Computed values

Formula, Space group, Method, Result
Sc6CoSb2, "P-62m, No. 189", DFT-r2SCAN, mass density 4.82 g/cm^3; decomposition energy (negative if stable) 10 meV atom⁻¹; cohesive energy Ec 4.42 eV per atom; total DOS at the Fermi energy 0.60 per eV per atom
NiGeSb, "P21/c, No. 14", r2SCAN+rVV10, mass density 7.88 g/cm^3; decomposition energy (negative if stable) 43 meV atom⁻¹; cohesive energy Ec 4.08 eV per atom; total DOS at the Fermi energy 0.17 per eV per atom
Ti2MnFe3, P63/mmc, DFT-r2SCAN, mass density 6.51 g/cm^3; decomposition energy (negative if stable) 11 meV atom⁻¹; cohesive energy Ec 4.61 eV per atom; total DOS at the Fermi energy 0.47 per eV per atom
Rb2InTe2, "P21/c, No. 14", r2SCAN+rVV10, mass density 4.21 g/cm^3; decomposition energy (negative if stable) 28 meV atom⁻¹; cohesive energy Ec 2.83 eV per atom
Hf4ZnN2, Cmcm, DFT-r2SCAN, mass density 12.88 g/cm^3; decomposition energy (negative if stable) 10 meV atom⁻¹; cohesive energy Ec 6.45 eV per atom; total DOS at the Fermi energy 0.26 per eV per atom
Ba2PdGa, "R3m, No. 160", rev-vdW-DF2, mass density 5.04 g/cm^3; decomposition energy (negative if stable) 6 meV atom⁻¹; total DOS at the Fermi energy 1.10 per eV per atom
BaPdBi, P-6m2, DFT-r2SCAN, mass density 7.89 g/cm^3; decomposition energy (negative if stable) -21 meV atom⁻¹; cohesive energy Ec 3.66 eV per atom; total DOS at the Fermi energy 0.68 per eV per atom
6H-perovskite Ba3MgIr2O9, -, DFT-r2SCAN, mass density 7.86 g/cm^3; decomposition energy (negative if stable) 6 meV atom⁻¹; cohesive energy Ec 5.32 eV per atom; total DOS at the Fermi energy 0.18 per eV per atom